Ba2Pd6Si (R-3m), (10-11) surface plane by RPBE -> adsorption energy of intact CO2 (RPBE) -0.43 eV
LaMo6S8 (R-3), (11-20) surface by RPBE -> adsorption energy of intact CO2 (RPBE) -0.09 eV
BaPdPtTlIn (P4/nmm), (112) surface plane by RPBE -> adsorption energy of intact CO2 (RPBE) -0.50 eV
BaRhPdInPb (P4/nmm), (112) surface plane by RPBE -> adsorption energy of intact CO2 (RPBE) -0.89 eV